Computed values

monoclinic ZrO2 (P2_1/c, monoclinic), fluorine interstitial next to chlorine at the oxygen position, charge -1, spin 1/2, on the O site with 3 Zr at a mean 2.09 Å, about C1 symmetry, nucleus: Zr with 7 O at 2.05 to 2.28 Å, 5.63 Å from the atom with the most spin by DFT-HSE06 (remark: hardly checked against measurements for such a metal; much of the isotropic part may be the PAW potential's error; the isotropic part is numerically unsure by about 3 MHz; the orbital term is left out, and may be large; the isotropic part lacks core polarization) -> isotropic ⁹¹Zr hyperfine coupling a -4.22 MHz
HfZrO4 (hafnium zirconium oxide) (Pc, monoclinic), tantalum at the hafnium position next to silicon at the hafnium position, polar orthorhombic phase, Hf and Zr in alternate (001) planes, charge 0, spin 1/2, about C1 symmetry, nucleus: Zr with 7 O at 2.06 to 2.26 Å, 3.35 Å from the atom with the most spin by DFT-HSE06 (remark: hardly checked against measurements for such a metal; this charge is never the stable one; the isotropic part is numerically unsure by about 3 MHz; the isotropic part lacks core polarization) -> isotropic ⁹¹Zr hyperfine coupling a -8.35 MHz